DFT results

Al2TiN4H2 (R-3m) | DFT-r2SCAN | crystallographic density D_x: 3.06 g/cm³ | cohesion energy: 5.16 eV atom⁻¹
Ba2 O5 U1 (Pnma) | DFT-HSE06 | computed min. direct gap: 3.92 eV